[SG4] Sr₃In₂Sn₂ (space group Immm, No. 71) (remark: doubtful: it includes the strain energy of another functional's geometry): E_form = -0.57 eV per atom
[PET-OMat-S (machine-learned potential)] ordered RuGe₀.₂₅Si₀.₇₅ (space group P4/mmm, No. 123): elastic constant C44 = 77.58 GPa, Hill-averaged Poisson ratio = 0.307, longitudinal wave speed c_L in a polycrystal = 6.494 km s⁻¹, isotropic aggregate V_S = 3.430 km s⁻¹, Debye temperature (elastic) = 485.8 K
[LDA] L12 USn₃ (111) surface, 10.5 Å film (remark: not the ground state; doubtful): spin polarisation in the vicinity of the Fermi level = 58.17 %, maximum local spin moment = 2.032 μB
[optPBE-vdW] TiNbS₄ (space group P2/m, No. 10): electronic density of states near the Fermi level (within about 0.4 eV) = 0.487 states/eV per atom, formation energy referenced to the P3̄m1 phases of TiS₂ and NbS₂ = 1.476 meV/atom
[HSE06] Ti₄InSiC₂ (space group P6̄m2, No. 187) (remark: doubtful: it includes the strain energy of another functional's geometry): E_form = -0.86 eV per atom
[rev-vdW-DF2] Ru (space group R-3m), (0001) surface, 4.3 Å film: electronic density of states near the Fermi level (within about 0.2 eV) = 1.420 states/eV per atom
[r2SCAN] ordered Zr₀.₅Ti₀.₅N (space group P3̄m1, No. 164), neutral Zr-on-Ti antisite defect (ZrTi) (site 2 of 2), 48-atom cell: electronic density of states near the Fermi level (within about 0.4 eV) = 0.360 states/eV per atom
[PBEsol] TiPd₂, (001)-cut slab, about 9 Å thick: electron work function = 4.77 eV